At the r2SCAN level, Cu8Mg3Zr (P3m1, no. 156) shows a density of states N(E) averaged over approximately EF ± 0.4 eV of 0.412 states/eV per atom. At the HSE06 level, a neutral Nb vacancy in NbTi2Si3C6 (P3m1) (48-atom cell) shows a density of states N(E) averaged over approximately EF ± 0.4 eV of 0.102 states/eV per atom. According to r²SCAN+SOC, a neutral missing Sc atom (13-fold site) in CPtSc3 (Imma, no. 74) (30-atom simulation cell) (remark: doubtful: a label or description may not fit the structure that was computed) has a density of states N(E) averaged over approximately EF ± 0.4 eV of 0.655 states/eV per atom. At the HSE06 level, the neutral Si self-interstitial in IrPt3Si4Zr2 (P-4m2, no. 115) (40-atom simulation cell) shows a density of states N(E) averaged over approximately EF ± 0.4 eV of 0.193 states/eV per atom.